Al6Ni (R-3), (10-10) slab, slab thickness = 10.5 Å by r2SCAN meta-GGA => E_vac − E_F 4.2 eV
AlNi3 (Pmmn), (001) slab, slab thickness = 12.8 Å by r2SCAN meta-GGA => E_vac − E_F 4.9 eV